Formula & Space group & Method & Result \\
\hline
ZnNb$_{3}$ & Pm$\bar{3}$m & r²SCAN & mean Bader basin volume (Nb) 17.2 Å³; mean Bader basin volume (Zn) 16.3 Å³ \\
Fe$_{2}$(OH)$_{3}$Cl (iron(II) hydroxychloride) & C2/m & r2SCAN+U & electrons per atom (filled shells, Cl 3p) 5.6; band centre from the valence band top (filled shells, Cl 3p) -3.88 eV \\
Sr2MgZn3Ga4 & P-4m2 & r²SCAN & volume 21 Å³/atom \\
Ca3B2N4 & Cmce & r2SCAN+SOC & valence spin splitting 0.00 meV; valence spin splitting coefficient α 0.00 eV Å; conduction spin splitting 0.00 meV; conduction spin splitting coefficient α 0.00 eV Å \\
GaRhCoTa & F$\bar{4}$3m & r²SCAN & net magnetic moment 0.5 μB/atom \\
Ba$_{5}$B$_{3}$O$_{9}$F & Pnma & r2SCAN shifted to the HSE06 gap & onset of direct absorption at 1 per μm 6.31 eV; calculated onset above band gap 0.63 eV; onset of direct absorption at 10 per μm 7.03 eV; direct absorption at 589 nm 0.00 per μm; efficiency of an ideal solar cell 0.5 μm thick by direct absorption 0.0 % \\
TiHfSc$_{2}$N$_{4}$ & P2/m & r²SCAN & electrons per atom (filled shells, Sc 3d) 1.5; band centre from the Fermi level (filled shells, Sc 3d) -4.16 eV; electrons per atom (filled shells, Hf 5d) 2.2; band centre from the Fermi level (filled shells, Hf 5d) -4.92 eV; electrons per atom (filled shells, Ti 3d) 2.4; band centre from the Fermi level (filled shells, Ti 3d) -3.71 eV \\
AlZnCu$_{2}$Te$_{4}$ & I$\bar{4}$2m & r2SCAN+rVV10 & formation energy -0.3 eV/atom \\
SrRuO4F & C2/m & HSE & calculated band gap 1.7 eV \\
Tl2PbHgO2 & P21/m & r2SCAN+rVV10 shifted to the HSE06 gap & refractive index at long wavelengths 3.00; electronic permittivity 9.01; refractive index at 589 nm 3.53; birefringence at long wavelengths 0.394; birefringence at 589 nm 0.346; onset of direct absorption at 1 per μm 1.25 eV \\
Ca3Ag5Al6 & Pmmn & r²SCAN & formation energy -0.3 eV/atom \\
NdFe12B6 & R-3m & r²SCAN & nearest neighbours (Fe–B) 2.07 Å; nearest neighbours (Nd–B) 3.04 Å \\